Relaxed structures from a DFT study of these cases:
- an O vacancy with added 2 H near the interface of Hf0.5Zr0.5O2/SiO2 on Si(001)
- an O vacancy near the interface of Hf0.5Zr0.5O2/SiO2 on Si(001)

They can include metastable forms and reference structures, such as a clean host or a free molecule. Learned potentials proposed many of the starting structures, and made any amorphous part.

A periodic cell (H6Hf17O129Si122Zr16, charge +2), relaxed in r2SCAN:
290
Lattice="10.8885 0 0 0 10.8885 0 1.0861 -0.355 38.0228" pbc="T T T"
O 2.862 2.758 0.095
O 8.326 8.132 0.155
Si 4.038 3.884 0.281
Si 9.462 9.295 0.268
Si 1.606 1.759 0.408
Si 2.012 7.079 0.399
Si 4.108 9.411 0.411
Si 7.213 6.991 0.486
Si 7.519 1.827 0.576
Si 9.191 3.604 0.595
Si 0.245 8.18 1.549
Si 2.837 0.08 1.609
Si 5.678 2.811 1.649
Si 8.488 0.046 1.717
Si 3.04 5.488 1.727
Si 5.642 8.218 1.73
Si 0.114 2.793 1.842
Si 8.321 5.412 1.79
Si 4.276 1.409 2.976
Si 9.789 6.824 3.001
Si 1.538 9.566 3.001
Si 7.037 9.598 3.045
Si 1.567 4.185 3.073
Si 4.356 6.833 3.13
Si 9.795 1.326 3.19
Si 6.936 4.135 3.155
Si 5.636 0.058 4.384
Si 8.358 2.738 4.439
Si 2.936 2.77 4.381
Si 0.222 5.522 4.443
Si 2.922 8.221 4.386
Si 8.409 8.197 4.372
Si 0.265 -0.018 4.497
Si 5.658 5.498 4.537
Si 1.614 1.406 5.796
Si 6.988 1.396 5.783
Si 4.261 4.114 5.807
Si 9.74 4.125 5.779
Si 1.576 6.881 5.786
Si 7.066 6.87 5.812
Si 9.74 9.531 5.798
Si 4.291 9.577 5.767
Si 8.369 0.032 7.118
Si 0.221 2.764 7.139
Si 5.644 2.761 7.147
Si 2.919 5.508 7.14
Si 5.668 8.226 7.144
Si 2.959 0.052 7.168
Si 8.402 5.485 7.172
Si 0.213 8.196 7.17
Si 4.318 1.414 8.539
Si 9.723 1.397 8.483
Si 1.573 4.15 8.499
Si 7.006 4.118 8.506
Si 4.297 6.85 8.502
Si 9.755 6.844 8.549
Si 1.573 9.569 8.511
Si 7.032 9.586 8.511
Si 11.067 0.028 9.846
Si 5.698 0.058 9.886
Si 8.355 2.742 9.862
Si 2.959 2.821 9.857
Si 5.649 5.48 9.867
Si 11.114 5.478 9.895
Si 2.953 8.222 9.871
Si 8.376 8.221 9.884
Si 1.564 1.428 11.111
Si 9.705 4.111 11.204
Si 1.597 6.855 11.236
Si 6.992 6.855 11.218
Si 4.347 9.579 11.223
Si 7.027 1.403 11.301
Si 4.322 4.143 11.293
Si 9.712 9.586 11.276
Si 2.974 0.143 12.445
Si 11.07 2.704 12.49
Si 2.976 5.55 12.636
Si 8.353 5.497 12.553
Si 5.674 8.203 12.635
Si 11.114 8.215 12.581
Si 8.335 0.015 12.708
Si 5.681 2.77 12.685
Si 1.538 4.103 13.778
Si 1.673 9.636 13.764
Si 9.719 6.854 13.914
Si 4.277 1.384 13.995
Si 9.773 1.371 13.984
Si 7.045 4.171 14.024
Si 4.282 6.93 14.09
Si 6.981 9.53 14.127
Si 10.928 5.264 15.107
Si 0.56 0.214 15.177
Si 2.606 2.573 15.155
Si 8.742 3.055 15.234
Si 3.304 8.797 15.216
Si 5.098 10.44 15.255
Si 5.899 5.777 15.352
Si 8.208 7.905 15.392
O 1.559 1.419 15.641
O 9.854 4.163 15.759
O 7.065 6.82 15.858
H 0.793 5.92 16.205
O 8.154 2.363 16.611
O 2.934 3.312 16.582
O 11.243 10.308 16.613
H 5.391 -0.062 16.67
O 2.525 8.655 16.7
O 5.212 5.25 16.754
O 8.971 8.295 16.817
Si 1.36 9.421 17.53
Si 7.877 2.802 18.121
Si 2.449 3.474 18.105
O 9.897 6.135 18.058
Si 9.769 7.747 18.103
O 6.373 3.399 18.243
O 0.979 4.21 18.228
Si 5.269 4.592 18.206
O 11.261 8.357 18.274
O 9.13 3.71 18.656
O 3.764 4.238 18.744
Si 10.406 4.753 18.736
O 2.117 10.309 18.672
O 2.318 2.061 18.877
O 7.772 1.469 19.047
O 5.918 5.607 19.322
O 8.921 8.217 19.457
Si 1.982 0.697 19.649
O 6.418 10.141 19.927
O 11.302 0.728 20.12
Si 7.353 0.532 20.249
O 10.618 5.096 20.318
O 8.913 -0.183 20.601
Si 6.264 5.347 20.863
Si 9.033 8.985 20.856
O 2.877 0.565 20.992
Si 10.158 0.903 21.198
Hf 5.787 8.859 21.298
O 9.691 2.419 21.377
O 7.791 5.069 21.382
H 0.944 7.222 21.408
O 5.304 4.179 21.503
O 6.074 6.806 21.553
O 10.408 8.829 21.601
O 7.019 1.208 21.651
O 3.236 5.692 21.694
O 3.923 8.288 21.791
Zr 9.701 4.361 21.857
O 7.787 8.648 21.875
O 1.435 7.481 22.199
O 2.857 3.092 22.296
Si 3.901 4.32 22.285
Si 3.009 7.114 22.392
H 9.576 6.524 22.61
O 5.272 10.301 22.603
O 10.436 0.309 22.67
Hf 3.067 1.015 22.901
O 11.27 4.657 23.127
Zr 7.609 6.601 23.177
Zr 11.392 9.291 23.316
O 2.386 9.903 23.304
Hf 6.548 0.835 23.58
O 4.884 1.937 23.633
O 1.387 1.748 23.743
O 3.832 4.602 23.922
O 8.848 4.745 23.935
O 6.467 5.067 23.86
O 8.449 1.943 24.013
O 3.273 7.211 24.026
O 5.822 7.644 24.036
Hf 1.812 3.768 24.244
Zr 4.366 9.184 24.184
Hf 10.351 1.437 24.533
Zr 10.373 5.968 24.71
O 11.424 7.791 24.697
O 8.626 7.359 24.767
O 6.163 10.155 24.903
O 3.619 0.302 25.037
Hf 5.056 5.96 25.035
O 10.698 10.404 24.961
Zr 7.484 3.607 25.052
O 11.016 3.146 25.436
O 1.386 5.468 25.41
O 6.592 1.66 25.55
Zr 4.553 2.197 25.79
O 2.697 2.937 25.944
O 5.573 4.012 25.959
Hf 2.105 7.262 26.081
O 3.666 8.734 26.063
O 6.669 6.249 26.384
O 3.737 6.038 26.544
O 8.506 9.689 26.474
O 9.802 6.014 26.634
O 9.811 1.334 26.847
Hf 8.264 7.548 26.792
Zr 6.722 10.58 26.819
O 1.369 0.723 26.909
O 8.014 3.725 26.932
O 1.277 9.056 26.953
Hf 10.405 10.189 26.986
Zr 2.949 10.445 26.957
O 4.702 0.809 27.348
Hf 0.994 2.677 27.31
O 6.466 8.738 27.612
Zr 6.52 4.884 27.964
O 9.97 8.096 27.956
O 1.845 6.801 28.106
O 7.277 1.067 28.217
O 10.384 3.85 28.229
Hf 8.875 2.399 28.383
O 2.309 3.739 28.382
O 4.938 3.608 28.48
Zr 3.384 5.466 28.575
O 8.067 6.179 28.576
Hf 9.98 5.801 28.777
O 5.242 6.356 28.923
O 2.769 9.69 28.94
O 10.614 10.364 28.997
Zr 0.848 8.491 29.091
Zr 5.628 1.836 29.298
O 0.947 1.865 29.389
O 7.358 3.42 29.418
Hf 5.786 8.302 29.485
O 5.425 10.449 29.706
O 3.743 1.476 29.932
O 11 6.936 30.136
O 9.289 1.843 30.28
Hf 2.384 2.951 30.305
O 2.893 5.082 30.439
O 7.409 8.191 30.444
Hf 3.616 10.336 30.596
Zr 10.914 0.506 30.724
O 9.59 4.657 30.75
O 4.401 8.446 30.945
O 0.935 9.344 30.99
O 5.857 2.524 31.297
Zr 7.955 3.257 31.47
O 2.003 0.868 31.669
O 1.057 3.646 31.724
Si 10.595 4.496 32.004
Si 7.729 8.4 32.019
O 3.526 3.362 32.132
O 7.079 4.956 32.108
O 2.411 7.209 32.342
O 9.189 7.841 32.282
Hf 11.176 7.866 32.275
O 9.891 0.122 32.397
O 7.485 9.953 32.367
Si 4.865 2.603 32.601
Zr 2.54 5.173 32.594
O 7.806 1.701 32.661
O 11.247 5.809 32.663
O 6.507 7.597 32.826
O 3.242 9.841 32.753
O 4.313 1.109 32.95
Si 8.398 0.248 33.021
O 4.741 5.946 33.03
Si 2.796 0.482 33.076
O 9.747 3.607 33.1
Hf 4.074 7.951 33.064
Si 6.394 5.94 33.17
O 5.464 3.338 33.918
O 11.199 8.746 34.017
O 1.956 0.785 34.377
O 2.432 5.231 34.529
O 8.22 0.081 34.628
O 7.215 5.832 34.563
Si 9.985 3.448 34.784
O 3.418 7.632 34.893
O 11.513 2.887 35.089
O 8.778 2.522 35.278
O 9.657 4.931 35.317
O 9.263 7.485 35.294
O 3.488 2.576 35.358
Si 1.965 1.973 35.51
Si 5.116 2.832 35.464
Si 8.504 6.072 35.55
Si 10.746 8.173 35.464
O 6.191 1.597 35.597
Si 2.439 6.489 35.564
Si 7.801 1.268 35.653
O 11.819 7.012 35.801
O 5.442 3.852 36.685
O 10.808 9.264 36.68
O 1.877 1.298 36.969
O 2.868 5.922 37.009
O 7.888 6.006 37.041
O 8.174 0.826 37.139
H 5.836 9.624 37.215
H 10.741 3.653 37.271
O 4.108 7.921 37.948

A periodic cell (H6Hf17O129Si122Zr16, charge +1, net moment 1 μB), relaxed in r2SCAN:
290
Lattice="10.8885 0 0 0 10.8885 0 1.0861 -0.355 38.0228" pbc="T T T"
O 2.867 2.759 0.11
O 8.331 8.133 0.165
Si 4.043 3.887 0.268
Si 9.466 9.297 0.25
Si 1.608 1.761 0.401
Si 2.018 7.083 0.384
Si 4.119 9.416 0.409
Si 7.214 6.992 0.474
Si 7.522 1.826 0.562
Si 9.197 3.603 0.589
Si 0.251 8.182 1.535
Si 2.842 0.082 1.603
Si 5.685 2.813 1.639
Si 8.494 0.046 1.707
Si 3.045 5.49 1.716
Si 5.65 8.218 1.728
Si 0.118 2.791 1.839
Si 8.324 5.411 1.78
Si 4.285 1.409 2.967
Si 9.797 6.822 2.987
Si 1.544 9.562 2.991
Si 7.047 9.596 3.038
Si 6.943 4.132 3.146
Si 1.575 4.184 3.064
Si 4.362 6.83 3.122
Si 9.8 1.321 3.184
Si 5.644 0.055 4.375
Si 8.364 2.734 4.431
Si 2.944 2.767 4.373
Si 0.229 5.519 4.433
Si 2.928 8.217 4.378
Si 8.418 8.193 4.363
Si 0.272 -0.023 4.489
Si 5.665 5.493 4.529
Si 1.623 1.4 5.786
Si 6.997 1.39 5.776
Si 4.27 4.108 5.8
Si 9.749 4.119 5.77
Si 1.584 6.874 5.777
Si 7.075 6.864 5.803
Si 9.75 9.524 5.791
Si 4.3 9.571 5.758
Si 8.378 0.024 7.11
Si 0.23 2.757 7.13
Si 5.653 2.753 7.14
Si 2.927 5.501 7.132
Si 5.677 8.219 7.135
Si 2.968 0.045 7.16
Si 8.411 5.477 7.163
Si 0.222 8.188 7.163
Si 4.329 1.403 8.532
Si 9.733 1.387 8.475
Si 1.583 4.14 8.492
Si 7.018 4.108 8.499
Si 4.308 6.84 8.493
Si 9.766 6.833 8.541
Si 1.585 9.559 8.503
Si 7.042 9.576 8.504
Si 11.078 0.016 9.838
Si 2.97 2.81 9.848
Si 5.707 0.046 9.88
Si 8.366 2.73 9.854
Si 5.66 5.47 9.859
Si 11.124 5.465 9.889
Si 2.965 8.211 9.865
Si 8.386 8.209 9.876
Si 1.578 1.414 11.102
Si 9.717 4.095 11.198
Si 1.61 6.841 11.229
Si 7.005 6.842 11.211
Si 4.36 9.565 11.22
Si 7.039 1.389 11.294
Si 4.335 4.131 11.284
Si 9.725 9.571 11.267
Si 2.986 0.128 12.44
Si 11.085 2.687 12.481
Si 8.363 5.48 12.545
Si 2.99 5.537 12.63
Si 5.688 8.186 12.632
Si 11.126 8.2 12.573
Si 8.348 -0.002 12.699
Si 5.692 2.756 12.677
Si 1.554 4.086 13.767
Si 1.687 9.617 13.758
Si 9.734 6.834 13.902
Si 9.79 1.348 13.971
Si 4.29 1.369 13.988
Si 7.056 4.155 14.017
Si 4.298 6.911 14.09
Si 6.999 9.511 14.123
Si 10.943 5.245 15.097
Si 0.573 0.19 15.177
Si 2.619 2.56 15.152
Si 8.754 3.03 15.216
Si 3.321 8.783 15.211
Si 5.116 10.425 15.246
Si 5.91 5.752 15.361
Si 8.23 7.881 15.389
O 1.57 1.402 15.616
O 9.867 4.139 15.727
O 7.078 6.801 15.844
H 0.81 5.898 16.192
O 8.165 2.326 16.576
O 2.935 3.297 16.574
O 11.268 10.288 16.611
H 5.408 -0.074 16.658
O 2.549 8.644 16.689
O 5.231 5.228 16.762
O 9.004 8.257 16.802
Si 1.384 9.401 17.538
O 9.923 6.089 18.033
Si 7.888 2.75 18.097
Si 2.455 3.437 18.109
Si 9.798 7.7 18.095
O 6.38 3.342 18.199
O 0.988 4.177 18.224
Si 5.289 4.546 18.211
O 11.29 8.314 18.247
O 9.139 3.666 18.613
O 3.778 4.198 18.734
Si 10.411 4.709 18.744
O 2.139 10.279 18.677
O 2.323 2.015 18.849
O 7.787 1.4 18.987
O 5.95 5.537 19.329
O 8.951 8.164 19.437
Si 2.017 0.666 19.675
O 6.453 10.071 19.88
O 11.337 0.681 20.142
Si 7.386 0.462 20.203
O 10.603 5.052 20.317
O 8.95 10.649 20.545
Si 9.069 8.936 20.839
Si 6.283 5.284 20.883
O 2.925 0.555 20.993
Si 10.167 0.86 21.196
O 9.713 2.383 21.341
Hf 5.815 8.797 21.269
O 7.806 4.998 21.392
H 0.956 7.185 21.423
O 5.306 4.125 21.504
O 7.079 1.155 21.596
O 6.094 6.75 21.55
O 10.452 8.79 21.565
O 3.271 5.65 21.733
O 3.942 8.245 21.795
O 7.822 8.59 21.845
Zr 9.724 4.311 21.895
O 1.452 7.436 22.212
O 2.823 3.079 22.259
Si 3.91 4.259 22.306
Si 3.026 7.076 22.406
H 9.591 6.488 22.603
O 5.367 10.213 22.568
O 10.382 0.257 22.671
Hf 3.058 1.046 22.94
O 11.281 4.618 23.144
Zr 7.624 6.566 23.19
Zr 11.398 9.272 23.312
O 2.383 9.875 23.279
Hf 6.599 0.794 23.531
O 4.974 1.894 23.461
O 1.309 1.729 23.729
O 8.846 4.736 23.943
O 6.464 5.04 23.867
O 8.459 1.945 23.981
O 3.875 4.498 23.959
O 3.294 7.169 24.036
O 5.834 7.615 24.028
Zr 4.376 9.165 24.147
Hf 1.829 3.687 24.293
Hf 10.331 1.419 24.551
Zr 10.399 5.935 24.717
O 11.43 7.771 24.69
O 8.637 7.352 24.76
O 6.133 10.143 24.891
O 3.604 0.309 24.96
Hf 5.057 5.947 25.046
O 10.687 10.38 24.962
Zr 7.463 3.58 25.053
O 1.399 5.461 25.418
O 6.56 1.664 25.48
O 10.974 3.141 25.458
Zr 4.457 2.252 25.566
O 5.577 4.034 26.01
O 3.65 8.758 26.032
O 2.623 2.976 26.078
Hf 2.106 7.267 26.081
O 6.655 6.284 26.381
O 8.469 9.707 26.465
O 9.806 6.024 26.641
O 3.744 6.058 26.564
O 9.768 1.325 26.848
Hf 8.25 7.574 26.774
Zr 6.653 10.615 26.792
O 1.329 0.726 26.906
O 8.002 3.736 26.928
O 1.264 9.062 26.945
Zr 2.948 10.493 26.911
Hf 10.377 10.18 26.979
O 4.671 0.836 27.293
Hf 0.963 2.686 27.332
O 6.439 8.766 27.602
Zr 6.491 4.905 27.947
O 9.955 8.123 27.939
O 1.833 6.817 28.109
O 7.229 1.092 28.198
O 10.337 3.855 28.248
Hf 8.836 2.403 28.36
O 2.214 3.81 28.45
O 4.874 3.702 28.552
Zr 3.381 5.481 28.591
O 8.054 6.194 28.564
Hf 9.961 5.813 28.757
O 5.236 6.398 28.925
O 2.759 9.706 28.906
O 10.598 10.37 28.999
Zr 0.85 8.505 29.065
Zr 5.564 1.869 29.226
O 0.932 1.869 29.409
O 7.317 3.429 29.398
Hf 5.772 8.334 29.465
O 5.386 10.471 29.688
O 3.704 1.49 29.919
O 10.974 6.963 30.133
O 9.255 1.85 30.271
Hf 2.366 2.975 30.312
O 7.4 8.226 30.429
O 2.904 5.125 30.475
Hf 3.58 10.348 30.57
Zr 10.895 0.516 30.706
O 9.56 4.663 30.765
O 4.383 8.464 30.942
O 0.956 9.36 30.977
O 5.833 2.519 31.276
Zr 7.922 3.253 31.432
O 1.986 0.881 31.678
O 1.041 3.672 31.731
Si 10.57 4.511 32.01
Si 7.713 8.423 32.003
O 3.508 3.371 32.145
O 7.064 4.956 32.105
Hf 11.163 7.88 32.239
O 2.392 7.224 32.346
O 9.175 7.873 32.28
O 9.872 0.126 32.39
O 7.457 9.971 32.372
Si 4.855 2.608 32.584
Zr 2.52 5.187 32.582
O 7.794 1.722 32.671
O 11.222 5.829 32.665
O 6.5 7.607 32.811
O 3.232 9.852 32.758
Si 8.382 0.264 33.009
O 4.302 1.123 32.967
O 4.733 5.959 33.035
Hf 4.063 7.966 33.038
Si 2.787 0.491 33.071
O 9.747 3.614 33.118
Si 6.385 5.952 33.155
O 5.459 3.341 33.909
O 11.198 8.746 34.003
O 1.953 0.793 34.383
O 2.422 5.241 34.53
O 8.218 0.092 34.623
O 7.213 5.847 34.554
Si 9.983 3.457 34.785
O 3.419 7.65 34.89
O 11.51 2.895 35.108
O 8.783 2.531 35.304
O 9.653 4.936 35.335
O 9.263 7.492 35.3
O 3.486 2.586 35.376
Si 5.114 2.84 35.447
Si 10.749 8.179 35.445
Si 1.964 1.98 35.506
Si 8.499 6.08 35.537
Si 2.443 6.505 35.547
Si 7.801 1.276 35.645
O 6.191 1.608 35.605
O 11.824 7.03 35.818
O 5.44 3.856 36.679
O 10.8 9.273 36.67
O 1.878 1.302 36.972
O 2.877 5.933 36.999
O 7.878 6.019 37.035
O 8.168 0.82 37.136
H 5.852 9.63 37.218
H 10.762 3.66 37.275
O 4.12 7.927 37.953

A periodic cell (H6Hf17O129Si122Zr16, charge +2), relaxed in r2SCAN:
290
Lattice="10.8885 0 0 0 10.8885 0 1.0861 -0.355 38.0228" pbc="T T T"
O 2.859 2.754 0.098
O 8.323 8.128 0.157
Si 4.038 3.878 0.273
Si 9.462 9.288 0.259
Si 1.604 1.753 0.405
Si 2.013 7.073 0.392
Si 4.107 9.407 0.403
Si 7.212 6.984 0.481
Si 7.52 1.822 0.568
Si 9.191 3.601 0.589
Si 0.246 8.175 1.542
Si 2.837 0.076 1.603
Si 5.68 2.807 1.642
Si 8.491 0.042 1.711
Si 3.043 5.484 1.721
Si 5.642 8.216 1.723
Si 0.113 2.791 1.837
Si 8.322 5.408 1.786
Si 4.277 1.407 2.969
Si 9.789 6.822 2.994
Si 1.537 9.562 2.994
Si 7.037 9.596 3.037
Si 6.935 4.132 3.148
Si 1.567 4.184 3.065
Si 4.356 6.832 3.123
Si 9.794 1.324 3.185
Si 5.637 0.057 4.376
Si 8.358 2.737 4.433
Si 2.937 2.769 4.373
Si 0.223 5.522 4.436
Si 2.922 8.22 4.379
Si 8.409 8.197 4.364
Si 0.266 -0.018 4.49
Si 5.659 5.497 4.53
Si 1.614 1.407 5.787
Si 6.987 1.396 5.777
Si 4.26 4.115 5.799
Si 9.74 4.127 5.772
Si 1.575 6.881 5.779
Si 7.066 6.871 5.804
Si 9.739 9.532 5.79
Si 4.291 9.577 5.76
Si 8.369 0.033 7.11
Si 0.222 2.766 7.131
Si 5.644 2.764 7.138
Si 2.919 5.51 7.132
Si 5.669 8.228 7.136
Si 2.959 0.055 7.16
Si 8.402 5.489 7.164
Si 0.212 8.199 7.161
Si 4.318 1.418 8.531
Si 9.722 1.4 8.474
Si 7.006 4.122 8.497
Si 1.574 4.153 8.492
Si 9.754 6.849 8.541
Si 4.297 6.852 8.493
Si 1.572 9.573 8.502
Si 7.032 9.588 8.504
Si 11.066 0.033 9.838
Si 5.698 0.064 9.877
Si 8.355 2.747 9.852
Si 2.96 2.826 9.85
Si 5.65 5.485 9.859
Si 11.114 5.483 9.885
Si 2.953 8.226 9.86
Si 8.376 8.227 9.879
Si 1.563 1.434 11.104
Si 9.703 4.117 11.193
Si 1.596 6.861 11.225
Si 6.992 6.859 11.21
Si 4.346 9.586 11.21
Si 7.028 1.409 11.292
Si 4.326 4.148 11.287
Si 9.711 9.595 11.271
Si 2.975 0.148 12.434
Si 11.068 2.714 12.48
Si 8.353 5.5 12.545
Si 2.976 5.558 12.624
Si 5.672 8.212 12.621
Si 11.115 8.223 12.57
Si 8.335 0.028 12.703
Si 5.687 2.776 12.681
Si 1.537 4.113 13.766
Si 1.672 9.644 13.753
Si 9.717 6.864 13.9
Si 4.279 1.388 13.984
Si 9.772 1.389 13.98
Si 7.051 4.177 14.027
Si 4.279 6.941 14.074
Si 6.975 9.541 14.115
Si 2.605 2.579 15.136
Si 10.936 5.285 15.096
Si 0.559 0.225 15.164
Si 8.76 3.078 15.245
Si 3.297 8.802 15.209
Si 5.894 5.789 15.335
Si 5.093 10.445 15.251
Si 8.202 7.914 15.373
O 1.558 1.429 15.631
O 9.87 4.19 15.787
O 7.063 6.827 15.846
H 0.799 5.949 16.192
O 8.199 2.389 16.635
O 2.93 3.325 16.563
O 11.238 10.317 16.597
H 5.39 -0.056 16.664
O 5.195 5.271 16.736
O 2.51 8.652 16.687
O 8.966 8.3 16.797
Si 1.355 9.432 17.517
Si 7.879 2.823 18.135
Si 2.467 3.473 18.089
O 9.904 6.166 18.087
Si 9.75 7.79 18.103
O 6.391 3.448 18.221
O 0.998 4.244 18.229
Si 5.269 4.625 18.191
O 11.245 8.381 18.266
O 2.124 10.325 18.643
O 9.146 3.732 18.701
O 3.769 4.245 18.728
Si 10.409 4.755 18.661
O 2.306 2.073 18.861
O 7.75 1.502 19.057
O 5.899 5.642 19.306
O 8.875 8.247 19.433
Si 1.966 0.702 19.633
O 6.374 10.181 19.926
O 11.273 0.736 20.055
Si 7.321 0.559 20.258
O 10.65 5.095 20.325
O 8.879 -0.16 20.59
H 11.355 5.725 20.554
Si 8.981 9.006 20.846
Si 6.234 5.365 20.851
O 2.848 0.57 20.978
Si 10.159 0.889 21.172
O 9.685 2.414 21.34
O 7.764 5.035 21.34
Hf 5.737 8.874 21.29
O 5.262 4.21 21.481
O 6.071 6.822 21.534
O 10.341 8.851 21.584
O 6.995 1.249 21.651
O 3.181 5.718 21.733
O 3.925 8.278 21.898
O 7.732 8.678 21.859
Zr 9.573 4.281 22.004
O 2.847 3.099 22.286
Si 3.868 4.348 22.284
O 1.389 7.529 22.293
Si 2.901 7.143 22.452
O 10.493 0.314 22.63
H 9.541 6.467 22.568
O 5.258 10.32 22.603
Hf 3.082 0.998 22.897
O 11.241 4.603 23.088
Zr 7.569 6.631 23.186
Zr 11.445 9.179 23.237
O 2.417 9.929 23.326
Hf 6.548 0.832 23.582
O 4.885 1.936 23.642
O 1.416 1.731 23.749
O 3.832 4.59 23.926
O 8.843 4.702 23.92
O 6.475 5.07 23.858
O 8.466 1.941 23.989
O 5.844 7.636 24.047
O 3.304 7.188 24.097
Hf 1.814 3.747 24.238
Zr 4.358 9.172 24.182
Hf 10.382 1.386 24.5
Zr 10.393 5.975 24.7
O 8.624 7.338 24.756
O 11.401 7.783 24.771
O 6.184 10.143 24.893
O 10.706 10.373 24.939
Hf 5.043 5.95 25.034
O 3.646 0.296 25.063
Zr 7.469 3.581 25.075
O 11.021 3.113 25.421
O 1.388 5.452 25.384
O 6.603 1.651 25.547
Zr 4.548 2.177 25.802
O 2.699 2.931 25.939
O 5.572 3.995 25.951
Hf 2.119 7.252 26.08
O 3.685 8.726 26.084
O 6.671 6.226 26.387
O 8.521 9.654 26.485
O 3.745 6.01 26.561
O 9.786 5.968 26.604
Hf 8.269 7.519 26.792
Zr 6.737 10.551 26.814
O 1.383 0.703 26.901
O 9.827 1.31 26.858
O 8.012 3.701 26.939
O 1.298 9.039 26.974
Hf 10.428 10.172 26.956
Zr 2.966 10.426 26.975
Hf 0.988 2.652 27.297
O 4.718 0.795 27.362
O 6.471 8.716 27.613
Zr 6.516 4.87 27.969
O 9.986 8.024 27.957
O 1.838 6.764 28.105
O 7.285 1.043 28.209
O 10.387 3.83 28.224
Hf 8.883 2.374 28.385
O 2.306 3.707 28.383
O 4.939 3.582 28.469
Zr 3.378 5.435 28.575
O 8.074 6.151 28.574
Hf 9.991 5.787 28.766
O 5.242 6.332 28.932
O 2.775 9.667 28.958
O 10.611 10.323 28.985
Zr 0.85 8.466 29.092
Zr 5.634 1.811 29.29
O 0.94 1.833 29.388
O 7.355 3.391 29.418
Hf 5.788 8.279 29.485
O 5.435 10.428 29.712
O 3.746 1.453 29.932
O 11.005 6.909 30.146
O 9.284 1.813 30.282
Hf 2.377 2.918 30.304
O 2.892 5.048 30.443
O 7.411 8.165 30.445
Hf 3.629 10.319 30.605
Zr 10.909 0.47 30.714
O 9.588 4.631 30.747
O 4.41 8.425 30.953
O 0.923 9.319 30.993
O 5.854 2.502 31.295
Zr 7.952 3.233 31.466
O 2 0.841 31.667
O 1.053 3.619 31.724
Si 10.591 4.471 32
Si 7.727 8.375 32.021
O 3.518 3.332 32.138
O 7.079 4.932 32.109
O 2.41 7.181 32.338
O 9.185 7.814 32.289
Hf 11.172 7.836 32.269
O 9.889 0.099 32.395
O 7.484 9.929 32.37
Si 4.861 2.576 32.597
Zr 2.535 5.145 32.592
O 7.803 1.679 32.663
O 11.244 5.781 32.666
O 6.504 7.573 32.828
O 3.236 9.815 32.757
O 4.31 1.08 32.946
Si 8.397 0.226 33.019
O 4.739 5.919 33.034
Si 2.79 0.457 33.075
O 9.743 3.585 33.1
Hf 4.071 7.924 33.06
Si 6.392 5.917 33.17
O 5.463 3.311 33.914
O 11.202 8.721 34.013
O 1.954 0.766 34.378
O 2.428 5.21 34.531
O 8.221 0.061 34.628
O 7.213 5.811 34.565
Si 9.982 3.429 34.78
O 3.414 7.613 34.893
O 11.511 2.868 35.089
O 8.777 2.505 35.281
O 9.656 4.912 35.317
O 9.262 7.467 35.296
O 3.487 2.556 35.36
Si 1.963 1.956 35.506
Si 5.115 2.812 35.459
Si 8.503 6.054 35.547
Si 10.746 8.154 35.459
Si 7.801 1.25 35.65
O 6.19 1.578 35.602
Si 2.437 6.47 35.56
O 11.817 6.994 35.809
O 5.441 3.837 36.678
O 10.807 9.251 36.673
O 1.874 1.285 36.97
O 2.871 5.908 37.009
O 7.888 5.993 37.041
O 8.174 0.811 37.139
H 5.835 9.622 37.209
H 10.746 3.652 37.267
O 4.107 7.917 37.944
